r2SCAN ΔSCF gives an O atom (neighbours Ga at 1.86 Å (which has 4 O), Ga at 2.06 Å (4 O), In at 2.18 Å (6 O), In at 2.33 Å (6 O); 2.35 Å from the defect) at an O vacancy (charge 0; the missing O was bonded to 1 In and 2 Ga; nearest metals Ga at 1.6 Å, In at 1.7 Å, Ga at 2.4 Å, Zn at 2.6 Å and In at 3.4 Å) in amorphous multicomponent oxide with In, Ga and Zn cations in a mole ratio of 3:1:1 (remark: not checked against measurements; a learned potential made the glass) an oxygen 1s core-level binding energy minus its mean value in the film without defects of 0.53 eV.
LAK ΔSCF on r2SCAN geometries gives the O atom (of those within 4 Å) whose 1s level changes most at an O vacancy (charge +2) in InGaZnO4 in a low-density amorphous state at 4.75 g/cm³ (remark: not checked against measurements; a learned potential made the glass; without the cell's charged background, about 0.2 eV higher per unit of positive charge; some sites aren't minima in HSE06; some sites include a lasting rearrangement of the glass) an average O 1s binding energy of the 4 sites bonded to 1 In and 2 Ga minus the average for O in the defect-free film of 0.90 eV and a ΔEB(O 1s) relative to the O average in the defect-free film (mean of the 5 sites coordinated to 1 In, 1 Ga and 1 Zn) of 0.58 eV.
r2SCAN ΔSCF gives the Ga_Al–O_i pair in corundum (aluminum oxide) (charge 0, atom: O with 1 O at 1.46 Å and 2 Al at 1.84 to 1.91 Å, part of the defect) (remark: such values missed their lab check) an O 1s BE shift vs. pristine crystal of 1.38 eV, an O 1s BE shift due to initial-state effects, relative to the perfect lattice of 1.56 eV and a screening contribution to the O 1s binding-energy shift with respect to the pristine crystal of -0.18 eV.
PBEsol ΔSCF on r2SCAN+rVV10 geometries predicts that an O atom (in C6H15O3Si; bonded to C and Si, and to Al of the surface) of reacted Si(OEt)4 (split into C6H15O3Si (on Al and Ru) and C2H5O (on Al and Ru)) on bare RuAl(110) (coverage 1.00 per nm²) (remark: not checked against measurements; other products may be lower) has a core-level O 1s binding-energy shift (relative to O bonded to C and Si in gaseous Si(OEt)4, after adding the adsorbate-free surface's work function) of -0.43 eV.
HSE06 ΔSCF gives an O atom (bonded to 4 Zr at 2.05 to 2.57 Å; 4.8 Å into the amorphous ZrO2 from the interface) in a stack of bilayer of a-ZrO2 on top of a-SiO2 (remark: atoms' shifts narrowly missed their lab check; one small model of the interface) an O 1s binding energy shift relative to the average inside the amorphous ZrO2 of -0.02 eV.
HSE06 ΔSCF on r2SCAN+rVV10 geometries predicts that an O atom (in C4H10O3P; bonded to P; accepting an H bond from O) of reacted BuPO3H2 (split into C4H10O3P (on Zr) and H (on O)) on hydroxyl-covered monoclinic ZrO2(-111) with a bridging OH density of 4.5 × 10¹⁴ cm⁻² (coverage 0.75 per nm²) (remark: not checked against measurements; other products may be lower) has a core-level O 1s binding-energy shift (relative to O bonded to P in gaseous BuPO3H2) of -1.09 eV.
r2SCAN ΔSCF on HSE06 geometries gives an O atom (bonded to 2 Si at 1.60 to 1.61 Å with an angle of 149°; 5.5 Å into the amorphous SiO2 from the interface) in a stack of SiO2 on (111) silicon (remark: atoms' shifts narrowly missed their lab check; one small model of the interface) an O 1s binding energy shift relative to the average inside the amorphous SiO2 of -0.05 eV.
PBEsol ΔSCF on r2SCAN geometries predicts that the Ge_Si–O_N pair in beta-silicon nitride (charge -1, on the N site with 3 Si at 1.73 Å, atom: O with 2 Si at 1.63 to 1.64 Å, part of the defect) (remark: such values missed their lab check) has an O 1s core-level shift with respect to O_N in the +1 charge state of -2.83 eV.
LAK ΔSCF on r2SCAN geometries predicts that an O atom (bonded to 3 Hf at 2.06 to 2.25 Å and 1 La at 2.38 Å; bonded to the added La; 4.4 Å into the monoclinic HfO2(010) from the electrode's outer plane) at La on Hf's site (2.8 Å into the monoclinic HfO2(010) from the electrode's outer plane) in a stack of metal-insulator-metal stack of monoclinic (010) HfO2 with (001) TiN electrodes (remark: atoms' shifts narrowly missed their lab check; one small model of the interface; the stack has a lower, rebuilt form; the shift's zero is unsure by a few tenths of an eV) has an O 1s binding energy minus its mean over atoms 3 to 5.5 Å from the metal in monoclinic HfO2(010) without the defect of -0.13 eV.
HSE06 ΔSCF on r2SCAN geometries gives an O atom (neighbours In at 2.08 Å (which has 5 O), In at 2.09 Å (5 O), In at 2.11 Å (4 O); 2.45 Å from the defect) at interstitial H (charge -1; as H on metal; nearest metals In at 1.8 Å, In at 2.2 Å, Zn at 2.4 Å, In at 2.5 Å and In at 3.1 Å) in amorphous multicomponent oxide with In, Ga and Zn cations in a mole ratio of 4:2:3 (remark: not checked against measurements; a learned potential made the glass; usually not the lowest form at this charge; without the cell's charged background, about 0.2 eV higher per unit of positive charge) an oxygen 1s core-level binding energy minus its mean value in the film without defects of -0.58 eV.
LAK ΔSCF on r2SCAN geometries gives an O atom (neighbours Ga at 1.82 Å (which has 5 O), Zn at 1.91 Å (4 O), Zn at 2.07 Å (5 O)) in amorphous multicomponent oxide with In, Ga and Zn cations in a mole ratio of 1:3:2 (defect-free, quenched sample 4) (remark: not checked against measurements; a learned potential made the glass) an oxygen 1s core-level binding energy minus its mean value in the film without defects of -0.88 eV.
r2SCAN ΔSCF predicts that the C_O–N_O pair in β-gallium(III) oxide (charge +3, on the O site with 3 Ga at 1.84 to 1.94 Å, atom: O with 1 C at 1.38 Å and 2 Ga at 2.05 Å, 1.4 Å from the defect) (remark: such values missed their lab check) has an oxygen 1s core-electron binding energy minus its value at the same site in the defect-free lattice of 2.88 eV, a ΔEB(O 1s) relative to the perfect-crystal O site average of 2.65 eV, an initial-state contribution to the O 1s core-level shift relative to the same site in the perfect crystal of 2.93 eV and a final-state term of the O 1s CLS (referenced to the equivalent site in the defect-free bulk) of -0.05 eV.